First-principles data

## Sr6Sn2NF (space group Fm-3m)
HSE06 results
computed minimum direct band gap: 0.32 eV

## InLaSb2 (space group P21/m, monoclinic)
r2SCAN+rVV10 results
shear modulus: 34 GPa
modulus of elasticity: 85 GPa